First-principles data

formula, symmetry, method, reflectance (450 nm) [%], reflectance (550 nm) [%], reflectance (633 nm) [%], reflectance (650 nm) [%]
Co2RhGa4, I4/mmm, r²SCAN, 49, 52, 54, 54
Zr8C2N, C2/m, r²SCAN, 47, 48, 49, 49
Mg2Pd3Zn, Cmmm, r²SCAN, 51, 59, 67, 69
YCuIn, P63/mmc, r²SCAN, 30, 47, 57, 58
AuBiAs2, C2/m, r²SCAN, 54, 56, 54, 55
ZrIr3B4, P6_3/m, r²SCAN, 46, 49, 49, 49
LaRu2GeP, I4mm, r²SCAN, 42, 46, 44, 43
Sr2Pt3Cu, R-3m, r²SCAN, 51, 57, 56, 56
SrAu4Ge3, P4/mmm, r²SCAN, 53, 55, 54, 55
Sc2NbZn6, P6/mmm, r²SCAN, 49, 48, 50, 51
Y2Ni3, Cmce, r²SCAN, 55, 61, 61, 61
Y4AuGa3, Pmm2, r²SCAN, 35, 48, 50, 50
ScZr2NiCu2Ga3, Amm2, r²SCAN, 51, 50, 51, 51
Mg3Ni2Al, Fd-3m, r²SCAN, 58, 70, 67, 67
Y8Sn3GeTe4, R-3m, r2SCAN+rVV10, 35, 36, 39, 39
Gd2Rh2Cd, Immm, r²SCAN, 48, 47, 48, 49
WFe4Al5, P4/mmm, r²SCAN, 50, 54, 56, 56
NbIr2Cu, I4/mmm, r²SCAN, 56, 53, 52, 54
Y4C2TeS, P-6m2, r²SCAN, 31, 33, 32, 32
CaAs2P, P-1, r²SCAN, 41, 39, 37, 37
ScPd5Al, P4/mmm, r²SCAN, 58, 57, 53, 52
Sc3Ga2Ge3, I4cm, r²SCAN, 56, 58, 58, 58
Zr2TiRu5B2, P4/mbm, r²SCAN, 56, 54, 52, 51
Cu4Au2Ga, Cmmm, r²SCAN, 58, 65, 75, 76
MgTiNiIr, F-43m, r²SCAN, 48, 46, 50, 50
Rh2AuAl8, C2/m, r²SCAN, 55, 53, 52, 52
Zr2GaGe3, Amm2, r²SCAN, 54, 55, 52, 52
YPd6Ga4, P-6m2, r²SCAN, 51, 49, 56, 57
ordered Hf0.5Zr0.5Nb, Cmm2, r²SCAN, 47, 52, 65, 67
Y4CNS2, P2/m, r²SCAN, 24, 25, 21, 20
AgBiO3, C2/m, r²SCAN, 18, 22, 22, 22
ScIn2, I4_1/amd, r²SCAN, 57, 62, 64, 64